DFT results

bixbyite In2O3, cobalt at an interstitial site (Co_i) by r2SCAN with HSE06 band edges (remark: a lower state may be missing; less sure for a partly filled d or f shell; an unsure finite-size correction; the host's gap may be too narrow) → (+3/+2) charge transition level above the VBM 1.04 eV, (+3/+2) charge transition level below the CBM 1.56 eV
monoclinic HfO2, silicon dopant on a hafnium site (SiHf) by DD-RSH-CAM → (0/-1) charge transition level above the VBM 5.40 eV, (0/-1) charge transition level below the CBM 1.38 eV, (-1/-2) charge transition level above the VBM 5.75 eV, (-1/-2) charge transition level below the CBM 1.03 eV
hafnium ad-atom on a single freestanding sheet of 2H-phase MoTe2 by r2SCAN+rVV10 (remark: such values missed their lab check) → (+2/+1) charge transition level above the VBM -0.44 eV, (+2/+1) charge transition level below the CBM 1.61 eV, CTL (+2/+1) w.r.t. vacuum -5.51 eV
interstitial atom of S sitting inside the free-standing Janus 2H-WSSe monolayer by DFT-HSE06 (remark: the same atoms are lower as another defect; such values missed their lab check) → (0/-1) charge transition level above the VBM 2.42 eV, (0/-1) charge transition level below the CBM -0.18 eV, CTL (0/-1) w.r.t. vacuum -3.39 eV, (-1/-2) charge transition level above the VBM 2.56 eV, (-1/-2) charge transition level below the CBM -0.32 eV, CTL (-1/-2) w.r.t. vacuum -3.26 eV
O at an interstitial site in amorphous Ga-Zn oxide (Ga:Zn = 1:5 at. ratio), at a site where it rests at charge 0 as a peroxide ion, with O bonded to Zn at 1.97 Å, Zn at 2.26 Å, Zn at 2.31 Å, Zn at 2.35 Å, and O bonded to Zn at 2.01 Å, Zn at 2.16 Å by DFT-r2SCAN (remark: a learned potential made the glass; not checked against measurements, and a related check on crystals missed; one site in one model) → (0/-2) charge transition level above the VBM 0.52 eV
baddeleyite (ZrO2), palladium dopant on a zirconium site (PdZr) by G₀W₀@r2SCAN + r2SCAN relaxation energies (remark: less sure for a partly filled d or f shell; an unsure finite-size correction; the host's gap may be too narrow; not converged with the cell's size; not checked against measurements) → (-3/-4) charge transition level above the VBM 4.76 eV
single Au adatom on a freestanding 1T-HfS2 monolayer by r2SCAN+rVV10+SOC (remark: depends on the cell's size; such values missed their lab check) → (0/-1) charge transition level above the VBM 1.73 eV, (0/-1) charge transition level below the CBM -0.17 eV, CTL (0/-1) w.r.t. vacuum -4.91 eV
an extra Tl atom in hydrogenated amorphous silicon carbonitride (SiCN:H) with 39% H, mean over cells' lowest sites by PBEsol on r2SCAN geometries (remark: not checked against measurements; the glass is a bond-switching model; a charge between them is left out, as it didn't stay on the guest; inside a band) → (+3/+1) charge transition level above the VBM -0.57 eV
single Au adatom on a freestanding 1T-SnSe2 monolayer by r2SCAN+rVV10 (remark: depends on the cell's size; such values missed their lab check) → (0/-1) charge transition level above the VBM 1.19 eV, (0/-1) charge transition level below the CBM -0.08 eV, CTL (0/-1) w.r.t. vacuum -5.15 eV
(CN)_S in free-standing monolayer 2H-MoS2 by dielectric-dependent range-separated hybrid r2SCAN (remark: such values missed their lab check) → (+1/0) charge transition level above the VBM 1.10 eV, (+1/0) charge transition level below the CBM 1.65 eV, CTL (+1/0) w.r.t. vacuum -5.56 eV, (0/-1) charge transition level above the VBM 2.07 eV, (0/-1) charge transition level below the CBM 0.69 eV, CTL (0/-1) w.r.t. vacuum -4.59 eV
2H-MoSe2, fluorine dopant on a selenium site (FSe) by G₀W₀@r2SCAN + r2SCAN+rVV10 relaxation energies (remark: not converged with the cell's size; not checked against measurements) → (+1/0) charge transition level above the VBM 0.74 eV
β-Si3N4 in P63/m, Nb on Si's site, in its lowest form at each charge by DD-r2SCAN (remark: not checked against measurements) → (+1/0) charge transition level above the VBM 3.04 eV, linear pressure coefficient of ε(+1/0) − E_VBM 10 meV/GPa, d[EC − ε(+1/0)]/dP 4 meV/GPa
wurtzite GaN in P63mc, Li on Ga's site next to interstitial F, in its lowest form at each charge by DD-r2SCAN (remark: not checked against measurements) → (-1/-2) charge transition level above the VBM 2.14 eV, linear pressure coefficient of ε(-1/-2) − E_VBM 9 meV/GPa, d[EC − ε(-1/-2)]/dP 28 meV/GPa
zincite (ZnO), carbon dopant on an oxygen site (CO) by DD-RSH-CAM (remark: the host's gap may be too wide) → (0/-1) charge transition level above the VBM 3.36 eV, (0/-1) charge transition level below the CBM 0.58 eV
rutile GeO2 in P42/mnm, tungsten at an interstitial site (W_i) by DFT-HSE06 (remark: a lower state may be missing; spin-orbit coupling matters here, and is left out; less sure for a partly filled d or f shell; the host's gap may be too narrow; this method missed its lab check) → (+3/+2) charge transition level above the VBM 2.75 eV, (+3/+2) charge transition level below the CBM 1.05 eV
3C-SiC in F-43m, fluorine dopant on a carbon site (FC), most favourable atomic arrangement for each defect charge by DFT-r2SCAN (remark: not checked against measurements) → (+2/+1) charge transition level above the VBM 0.84 eV, linear pressure coefficient of ε(+2/+1) − E_VBM -4 meV/GPa, d[EC − ε(+2/+1)]/dP 2 meV/GPa
InAl7N8 in Cm, carbon dopant on a nitrogen site (CN), atomically ordered alloy, substitution at the 2a Wyckoff site, 4 neighbouring Al atoms, average site–Al distance 1.92 Å by DD-RSH-CAM (remark: this method missed its lab check) → (+1/0) charge transition level above the VBM 0.93 eV, (+1/0) charge transition level below the CBM 4.30 eV, (0/-1) charge transition level above the VBM 2.12 eV, (0/-1) charge transition level below the CBM 3.11 eV
c-Si, germanium at an interstitial site (Ge_i), spin magnetic moments of 0 and 1 μB in charge states +2 and +1, respectively by HISS (remark: one charge is never the lowest (negative U); this method missed its lab check) → (+2/+1) charge transition level above the VBM 1.00 eV, (+2/+1) charge transition level below the CBM 0.42 eV
diamond (C), cadmium substitutional (CdC) by DFT-HSE06 (remark: not converged with the cell's size; the host's gap may be too narrow) → (-1/-2) charge transition level above the VBM 3.49 eV, (-1/-2) charge transition level below the CBM 1.81 eV
F on Se's site in free-standing monolayer GaSe by DFT-HSE06 (remark: such values missed their lab check) → (+1/0) charge transition level above the VBM 1.53 eV, (+1/0) charge transition level below the CBM 1.31 eV, CTL (+1/0) w.r.t. vacuum -4.78 eV, (0/-1) charge transition level above the VBM 1.91 eV, (0/-1) charge transition level below the CBM 0.94 eV, CTL (0/-1) w.r.t. vacuum -4.41 eV
hexagonal BN, iron at an interstitial site (Fe_i) by r2SCAN+rVV10 with HSE06 band edges (remark: a lower state may be missing; less sure for a partly filled d or f shell; the host's gap may be too narrow) → (+1/0) charge transition level above the VBM 2.99 eV, (+1/0) charge transition level below the CBM 2.52 eV
Si2ON2 in Cmc21, In on Si's site by DD-RSH-CAM (remark: a lower state may be missing; the host's gap may be too wide; this method missed its lab check) → (-1/-3) charge transition level above the VBM 6.93 eV, (-1/-3) charge transition level below the CBM 1.17 eV
free-standing ML MoSi2N4 with O incorporated on an interior N lattice site by r2SCAN+rVV10+SOC (remark: depends on the cell's size; such values missed their lab check) → (0/-1) charge transition level above the VBM 2.31 eV, (0/-1) charge transition level below the CBM -0.40 eV, CTL (0/-1) w.r.t. vacuum -3.17 eV
Dy2O3 in Ia-3, interstitial H by r2SCAN with HSE06 band edges (remark: a lower state may be missing; a charge may not be stable; the host's gap may be too narrow; 4f levels left out) → (+1/-1) charge transition level above the VBM 3.36 eV, (+1/-1) charge transition level below the CBM 2.09 eV